Calculated properties

Compound & Space group & Case & Functional & Remark & Result \\
\hline
gas-phase oxidative addition Rh(EtCp) + SiH2Cl2 → Rh(SiH2Cl)(EtCp)Cl & - & - & ωB97X-D3(BJ) & - & entropy change at 298 K and 1 bar from the separated reactants to the singlet activated complex of step 2 of 2 -205.7 J/(mol K); ZPE correction to the TS enthalpy relative to the isolated reactants (singlet surface, step 2 of 2) 4.3 kJ/mol \\
h-BN (monolayer, free-standing), defect: P_B & - & - & HSE06 & depends on the cell's size; not checked against measurements & formation energy when neutral (from black P and α-B) 2.99 eV \\
amorphous SiOCN with 11 at.% H (Si40O40N18C10H14 model) & - & reaction Si-O + NH3 → Si-NH2 + H-O of one molecule with one Si-O bond, scission of a representative 1.62 Å bond, with 3 O and 1 N around the attacked silicon and 2 Si subtending 120° at the leaving oxygen & PBE0-D3(BJ) on r2SCAN+rVV10 geometries & barely checked against measurements; the glass is a bond-switching model; probably about 0.2 eV too low, to judge by coupled cluster on molecules; the attacked bond doesn't fully break & reaction barrier measured from the free molecule and the empty glass 2.45 eV; energy barrier relative to the most stable pre-reaction complex at the bond 3.06 eV \\
O substituting for one Ti atom 1.0 Å beneath the Si-terminated (021) surface of C49-TiSi2 & - & axes a < c < b, O relaxes off the site & rev-vdW-DF2 & this method missed its lab check on pure metals; the real surface would probably be partly covered by its own adatoms & formation energy of substitutional O on the Ti site relative to H2O(g) − H2(g) and Ti(s) 1.74 eV; impurity segregation energy, E(this site) − E(same site type 4.5 Å deep) -1.56 eV \\
gas-phase dissociative electron attachment e⁻ + SiMeI2 → SiMeI + I⁻ & - & - & r2SCAN-D4//ωB97X-D3(BJ) & not checked against measurements & 0 K thermochemical limit for the reaction -0.76 eV \\
polar orthorhombic (Pca21) Hf0.25Zr0.75O2 with uncompensated vacancies on 1.56% of the O sites & - & stress-free, one quasi-random Zr24Hf8O63 cell, single domain, axis 1 the long one and 3 along the polarization as counted from fluorite & PBEsol & not checked against measurements & e33 piezoelectric coefficient -1.68 C m⁻²; e31 piezoelectric coefficient -1.45 C m⁻²; e32 piezoelectric coefficient -1.67 C m⁻²; e15 piezoelectric coefficient -0.23 C m⁻²; e24 piezoelectric coefficient 0.75 C m⁻² \\
OH adsorbed on Si-terminated tetragonal WSi2(112) & - & in-plane cell area 1.24 nm² & RPBE//rev-vdW-DF2 & not checked against measurements; the surface itself rearranges & average formation energy per adsorbed species at 7.2 per square nanometre, relative to H2O and H2 in the gas phase -0.85 eV; average formation energy per adsorbed species at 9.6 per square nanometre, relative to H2O and H2 in the gas phase -0.74 eV; average formation energy per adsorbed species at 12.1 per square nanometre, relative to H2O and H2 in the gas phase -0.66 eV; average formation energy per adsorbed species at 14.5 per square nanometre, relative to H2O and H2 in the gas phase -0.52 eV \\
polar orthorhombic (Pca21) ZrO2 with Sn on 25% of the cation sites & - & fully relaxed, single Zr24Sn8O64 SQS & PBEsol & not checked against measurements & direction-averaged optical permittivity 5.39 \\
Zr3Cu4Si4 & Immm & r2SCAN structure, axes a < b < c & r2SCAN with spin–orbit coupling + Boltzmann transport with a constant mean free path & not checked against measurements & transverse Lorentz-force magnetoresistance Δρ/ρ (mean over three axes, B × MFP = 100 T nm) 1.5 %; transverse Lorentz-force magnetoresistance Δρ/ρ (mean over three axes, B × MFP = 1000 T nm) 45 %; orbital LMR at B × MFP = 100 T nm (mean of three axes) 0.77 %; orbital LMR at B × MFP = 1000 T nm (mean of three axes) 17 % \\
one P atom on free-standing monolayer h-BN with a single N vacancy & - & the relaxed defect's two sides differ, and one is called the upper, where it lands from below & r2SCAN+rVV10 & - & height above the sheet's mid-plane -1.29 Å; P Bader charge -0.46 e; magnetic moment in the PAW sphere of P 0.00 μB; shortest distance between the guest P and the B atoms of the sheet 1.88 angstrom; maximal single-atom displacement in the host sheet 0.87 angstrom; net magnetic moment 0.00 μB \\
Ti(N(CH3)2)2Cl2 + Al(CH3)2 → Ti(N(CH3)2)2Cl + Al(CH3)2Cl (all species adsorbed on Al3Ti(110), Al termination) & - & - & harmonic transition-state theory on RPBE//rev-vdW-DF2 & an adsorbate has partly split; further bonds break past the saddle & log₁₀(k_−1/s⁻¹), reverse step, per site with θ = 1 for each reacting adsorbate, T = 300 °C 4.4 \\
reaction Ni(EtCp)2(g) + 2/3 Si3H8(g) → NiSi2(s) + 2 cyclo[C(CCH2)CHCHCHCH](g) + 17/3 H2(g) & - & - & RPBE//rev-vdW-DF2 & this method missed its lab check, putting depositions too far uphill & reaction energy (electronic) 3.58 eV; reaction free energy ΔG(T = 200 °C, p_i = 1 bar for each gas) -0.82 eV; reaction free energy ΔG(T = 300 °C, p_i = 1 bar for each gas) -1.55 eV; reaction free energy ΔG(T = 400 °C, p_i = 1 bar for each gas) -2.29 eV \\
α-cristobalite SiO2(101) surface with 4.9 single silanol groups per nm² & - & band of the bend of OH bonded to Si (mixed with the motion of the slab's own bonds; Si-O stretch of OH bonded to Si; 2 modes per cell) at the reacting site before the step O-H* + Hf(MeCp)2Me(OMe) → O-Hf(MeCp)2(OMe)* + CH4, in-plane cell area of 1.6 nm² & PBEsol & such values missed their lab check in r2SCAN+rVV10 & ω_harm (intensity-weighted mean) 991 cm-1 \\
parallel bilayer WSe2 on the sliding pathway with initial state AbA BcB and final state AbA CaC & - & 1 GPa out-of-plane compression, bottom-to-top site notation, anions capitalized & r2SCAN+rVV10 & not checked against measurements & 2D elastic coefficient C11 for an individual layer 132.2 N/m; 2D elastic coefficient C12 for an individual layer 25.9 N/m \\
short-circuited Rh/o-ZrO2/Rh heterostructure (polar Pca2_1 phase, all layers (111)-oriented) & - & 6 cation layers thick, fcc Rh strained to match the film, abrupt interfaces, single domain, polarization referenced to cubic fluorite & r2SCAN+rVV10 & the same calculation in HSE06 missed its lab check & electron barrier Φ_e at the interface with negative bound polarization charge 1.89 eV; n-type SBH (polarization into the interface) 2.01 eV; hole barrier Φ_h at the interface with negative bound polarization charge 2.49 eV; hole barrier Φ_h at the interface with positive bound polarization charge 2.37 eV \\
second transition state in the aqueous cleavage of the Si-O bond of Si(CH3)3-OSi(CH3)2(OSi(CH3)3) by OH⁻ & - & 3 further explicit waters, etchant at 1 mol/L, associative path; at this point: Si-O breaks & B3LYP-D4/C-PCM & - & Si–O_LG distance (LG: leaving group) 2.394 angstrom; imaginary frequency magnitude 102 cm-1 \\